Q: What does RPBE give for the Na₂PtAu₃ (101̄1) surface (space group R3̄m)?
A: The adsorption energy of intact O₂ (RPBE) is -0.27 eV.